At the MACE-MPA-0 (machine-learned potential) level, Zn3PbSe4 (Pm-3m) (remark: doubtful: the cell and its end members may not have kept one structure) shows a formation energy referenced to the Fm-3m phases of PbSe and ZnSe of 133.0 meV per atom. At the r2SCAN+SOC level, ZnPb3Se4 (Pm-3m) (remark: doubtful: the cell and its end members may not have kept one structure) shows a formation energy referenced to the Fm-3m phases of PbSe and ZnSe of 118.7 meV per atom.